isolated neutral Ni–Kr atom pair, lowest electronic state found, relative to the separate atoms by scalar-relativistic LDA (remark: not checked against measurements) → potential energy of interaction with the atoms 2 Å apart -0.370 eV, potential energy of interaction with the atoms 2.2 Å apart -0.449 eV, potential energy of interaction with the atoms 2.4 Å apart -0.255 eV, potential energy of interaction with the atoms 2.6 Å apart -0.267 eV, potential energy of interaction with the atoms 2.8 Å apart -0.232 eV
isolated neutral Sc–Ir atom pair, lowest electronic state found, relative to the separate atoms by scalar-relativistic MP2 (remark: not checked against measurements) → potential energy of interaction with the atoms 0.7 Å apart 669.3 eV, potential energy of interaction with the atoms 0.8 Å apart 384.0 eV, potential energy of interaction with the atoms 0.9 Å apart 224.5 eV
an isolated pair of neutral N and Sr atoms, lowest electronic state found, relative to the separate atoms by scalar-relativistic ωB97M-V (remark: not checked against measurements) → potential energy of interaction with the atoms 0.15 Å apart 8889.2 eV, potential energy of interaction with the atoms 0.2 Å apart 5171.8 eV, potential energy of interaction with the atoms 0.25 Å apart 3351.4 eV, potential energy of interaction with the atoms 0.3 Å apart 2234.4 eV, potential energy of interaction with the atoms 0.35 Å apart 1529.0 eV, potential energy of interaction with the atoms 0.4 Å apart 1077.6 eV
isolated neutral Sn–W atom pair, lowest electronic state found, relative to the separate atoms by scalar-relativistic MP2 (remark: not checked against measurements; lacks spin-orbit coupling, which matters here) → potential energy of interaction with the atoms 1.8 Å apart 8.023 eV, potential energy of interaction with the atoms 2 Å apart 2.170 eV, potential energy of interaction with the atoms 2.2 Å apart -1.155 eV, potential energy of interaction with the atoms 2.4 Å apart -1.643 eV
isolated neutral Rh–Sb atom pair, lowest electronic state found, relative to the separate atoms by scalar-relativistic MP2 (remark: not checked against measurements; far from CCSD(T), as second order isn't enough) → potential energy of interaction with the atoms 1.6 Å apart 13.65 eV, potential energy of interaction with the atoms 1.8 Å apart 1.896 eV, potential energy of interaction with the atoms 2 Å apart -2.692 eV, potential energy of interaction with the atoms 2.2 Å apart -4.164 eV
isolated neutral Ne–As atom pair, lowest electronic state found, relative to the separate atoms by scalar-relativistic CCSD(T) (remark: not checked against measurements) → potential energy of interaction with the atoms 1.6 Å apart 5.108 eV, potential energy of interaction with the atoms 1.8 Å apart 3.249 eV, potential energy of interaction with the atoms 2 Å apart 1.936 eV, potential energy of interaction with the atoms 2.2 Å apart 1.053 eV, potential energy of interaction with the atoms 2.4 Å apart 0.563 eV, potential energy of interaction with the atoms 2.6 Å apart 0.296 eV
isolated neutral Kr–Cd atom pair, lowest electronic state found, relative to the separate atoms by scalar-relativistic CCSD(T) (remark: not checked against measurements) → potential energy of interaction with the atoms 1 Å apart 204.7 eV, potential energy of interaction with the atoms 1.1 Å apart 131.9 eV, potential energy of interaction with the atoms 1.2 Å apart 87.45 eV, potential energy of interaction with the atoms 1.3 Å apart 59.27 eV, potential energy of interaction with the atoms 1.4 Å apart 40.78 eV, potential energy of interaction with the atoms 1.5 Å apart 28.36 eV
an isolated pair of neutral Cd and Pt atoms, lowest electronic state found, relative to the separate atoms by scalar-relativistic CCSD(T) (remark: not checked against measurements; lacks spin-orbit coupling, which matters here) → potential energy of interaction with the atoms 1.8 Å apart 7.232 eV, potential energy of interaction with the atoms 2 Å apart 1.529 eV